At the r2SCAN+rVV10 level, an isolated slab with 8 metal-atom layers built from bulk P21/c HfO2 in the (-101) orientation (F substituted for O at 2 F per O, 1 O replaced per 35 Å² on each face) (remark: not checked against measurements) shows an effective coordination number (ECoN) of cation layer 1, counted from the surface (average of the two surfaces) of 5.6, an effective coordination number (ECoN) of cation layer 2, counted from the surface (average of the two surfaces) of 6.7, an effective coordination number (ECoN) of cation layer 3, counted from the surface (average of the two surfaces) of 6.7 and an effective coordination number (ECoN) of cation layer 4, counted from the surface (average of the two surfaces) of 6.8.
According to r2SCAN+rVV10, a freestanding ZrO2 membrane with (110) faces and 4 cation layers, derived from the tetragonal P42/nmc polymorph (Miller indices referred to a 3.6 × 3.6 × 5.2 Å cell, clean surface, symmetry-constrained) (remark: not checked against measurements; keeps its phase only while its symmetry is held) has an effective coordination number (ECoN) of cation layer 1, counted from the surface (average of the two surfaces) of 5.0 and an effective coordination number (ECoN) of cation layer 2, counted from the surface (average of the two surfaces) of 6.1.